DFT results

Crystal; Symmetry; Method; Remark; Result
CsZn2HP2O8; Cmce, no. 64; r²SCAN; has imaginary modes; "ε_∞ 2.52; real part of the refractive index 1.59; optical anisotropy Δn 0.017; reflectance R (hν < E_g) 0.051; electronic part of the polarisability (α_el) 16.4 Å³ per formula unit; highest polar LO phonon frequency 1492 1/cm"
RbGa3; I-4m2; r²SCAN; -; "α_e 0.139; electron-polaron binding energy E_b 1.9 meV; e⁻ polaron eff. mass 0.94 m₀; average ħω_LO 13 meV"